First-principles data

According to r²SCAN+rVV10, a gain peak (mostly the symmetric Si-H stretch of SiH3 bonded to Si) in the infrared difference spectrum (after less before, reacting groups only, field normal to the surface, 20 cm-1 line width) of the step SiH4(g) → SiH3* + H* (at the two atoms of one dimer (bare Si and bare Si)) on clean Si(001)-2×1 (2.4 nm² cell) (remark: not checked against measurements; this method's intensities are noisy on Si and Ge, and weak ones by twofold or more; the product may have lower forms) has an integrated absorption intensity A gained per cell, as for one IR line of equal height of 14 km/mol.
According to r²SCAN+rVV10, a gain peak (mostly the O-H stretch of hydrogen-bonded OH bonded to Si) in the infrared difference spectrum (after less before, reacting groups only, field normal to the surface, 20 cm-1 line width) of the step O-HfCl3* + NH3 → O-HfCl2(NH2)* + HCl (earlier: HfCl4 binds at O-H and loses Cl as HCl) on Q³ α-cristobalite SiO₂(101) surface (4.9 SiOH nm⁻²) (in-plane cell area of 1.6 nm²) (remark: not checked against measurements; the product may have lower forms) has an integrated absorption intensity A gained per cell, as for one IR line of equal height of 310 km/mol.